Calculated properties

LAK on r2SCAN geometries predicts that a Zn atom (bonded to 4 O; 3.47 Å from the defect) at an O vacancy holding one H (charge -1; as H on metal; the missing O was bonded to 1 In, 1 Ga and 2 Zn; nearest metals Ga at 2.0 Å, In at 2.1 Å, Zn at 2.3 Å, Zn at 2.4 Å and In at 3.6 Å) in amorphous InGaZnO4 (remark: such values missed their lab check; a learned potential made the glass; it may ionize in a larger cell; metals trap two of the electrons, and in HSE06 such forms are almost never as stable as charge +1) has a quadrupole coupling C_Q of ⁶⁷Zn of -21.8 MHz.